DFT results

crystal; space group; case; method; remark; result
m-hafnium oxide; -; S_O, 3-coordinate O site, mean O–Hf bond length 2.08 Å, spin-only moments 0 μB (charge +2) and 1 μB (charge +1); HISS; "it has rearranged away from the named sites; a lower electronic state was found; one charge is never the lowest (negative U); the carrier changes its orbital on the way; such barriers missed their lab check, and real ones can be far lower"; Marcus-theory energy barrier to electron capture, initial charge +2 0.07 eV
diamond cubic silicon; Fd-3m; Sb_Si–Se_Si center, total magnetic moment 0 μB for q = +1 and 1 μB for q = 0; HISS; "it has rearranged away from the named sites; such barriers missed their lab check, and real ones can be far lower"; Marcus-theory energy barrier to electron capture, initial charge +1 0.02 eV